Formula; Space group; Case; Functional; Result
VPdNi2Ge2; P4mm; at 15 GPa; DFT (PBEsol); lowest optical-branch frequency at the BZ center (negative for an imaginary mode) 110.1 cm-1
Li₂SiSe₃; Imm2, #44; in the unit cell of Li₂GeSe₃; B3LYP; lowest optical-branch frequency at the BZ center (negative for an imaginary mode) 69.22 cm-1
ThAgLiRb₂O₄; Cm, #8; -; DFT (r2SCAN); lowest optical-branch frequency at the BZ center (negative for an imaginary mode) 58.72 cm-1
Sc₆SiGeC₂; Fm3̄m, #225; +0.8% biaxial strain parallel to (001); hybrid DFT (HSE06); lowest optical-branch frequency at the BZ center (negative for an imaginary mode) 84.62 cm-1
Pd₆GeSi₂; P6̄, #174; -; SevenNet-l3i5 (machine-learned potential); lowest optical-branch frequency at the BZ center (negative for an imaginary mode) 46.95 cm-1
AlMn₄C; I422, #97; -; DFT (r2SCAN); lowest optical-branch frequency at the BZ center (negative for an imaginary mode) 132.9 cm-1
MgLu2HfO6; R-3; -; HSEsol; lowest optical-branch frequency at the BZ center (negative for an imaginary mode) 115.2 cm-1
AgScO; P4/nmm, #129; -; DFT (r2SCAN); lowest optical-branch frequency at the BZ center (negative for an imaginary mode) 53.18 cm-1
LiCsSe; P4₂/mmc, #131; -; hybrid DFT (HSE06); lowest optical-branch frequency at the BZ center (negative for an imaginary mode) -149.6 cm-1
GaAsO3; R3m; -; DFT (PBEsol); "lowest optical-branch frequency at the BZ center (negative for an imaginary mode) 189.1 cm-1; average ε_∞ 4.204; long-wavelength index of refraction (isotropic average) 2.050; extraordinary minus ordinary refractive index -0.064"
Ca₃S₂BrCl; Cm, #8; -; hybrid DFT (HSE06); lowest optical-branch frequency at the BZ center (negative for an imaginary mode) 82.00 cm-1
Ti₅Rh₄Ru; P4/mmm, #123; -; PET-OMat-S (machine-learned potential); lowest optical-branch frequency at the BZ center (negative for an imaginary mode) 56.30 cm-1
Rb3InI4; Cmmm; -; PET-OMat-S (machine-learned potential); lowest optical-branch frequency at the BZ center (negative for an imaginary mode) 19.02 cm-1
Bi₂BeCs₄; R3̄m, #166; -; DFT (r2SCAN); "lowest optical-branch frequency at the BZ center (negative for an imaginary mode) 20.33 cm-1; average lattice thermal conductivity at 300 K 0.430 W/m-K; κ_L perpendicular to c at 300 K 0.436 W/m-K; lattice thermal conductivity κ_L along c at 300 K 0.417 W/m-K; κ_l,avg (300 K, no isotope scattering) 0.430 W/m-K"
SnGe₃; R3̄m, #166; +3% strain along the [112̄0] axis, no transverse cell relaxation; DFT (PBEsol); lowest optical-branch frequency at the BZ center (negative for an imaginary mode) 36.93 cm-1
Mo₂Ti; Cmmm, #65; -; PET-OMAD-S (machine-learned potential); lowest optical-branch frequency at the BZ center (negative for an imaginary mode) 136.3 cm-1
Cu₄AuHf; F4̄3m, #216; -; MACE-MPA-0 (machine-learned potential); lowest optical-branch frequency at the BZ center (negative for an imaginary mode) 82.83 cm-1
FeSi-type RuSi; P213; -3% biaxial strain in the (111) plane, other dimensions held; PET-MAD-S 1.6 (machine-learned potential); lowest optical-branch frequency at the BZ center (negative for an imaginary mode) 131.6 cm-1
Ag₄TiMg₃; P4/mmm, #123; -; DFT (PBEsol); "lowest optical-branch frequency at the BZ center (negative for an imaginary mode) 52.35 cm-1; basal-plane resistivity due to electron-phonon scattering at 300 K 21.57 μΩ-cm; ρ_ph(300 K) along c 16.59 μΩ-cm; e-ph coupling constant 0.261; conduction-electron mean free path at 300 K 7.584 nm"
CdAg₂GeSeTe₃; Cm, #8; uniaxially strained by +2% along [100]; MACE-MPA-0 (machine-learned potential); lowest optical-branch frequency at the BZ center (negative for an imaginary mode) 31.50 cm-1
Ag₈Ni; I4/mmm, #139; -; DFT (PBEsol); lowest optical-branch frequency at the BZ center (negative for an imaginary mode) 89.50 cm-1
Cu3Au-type Ni₃Mn; -; uniaxially strained by -2% along [001]; DFT (r2SCAN); lowest optical-branch frequency at the BZ center (negative for an imaginary mode) 211.2 cm-1
MoS₃; Imma, #74; -1% biaxial strain parallel to (001); CHGNet 0.3.0 (machine-learned potential); lowest optical-branch frequency at the BZ center (negative for an imaginary mode) -200.4 cm-1
Cu2MgSiTe4; I-42m; -; DFT (PBEsol); lowest optical-branch frequency at the BZ center (negative for an imaginary mode) 44.01 cm-1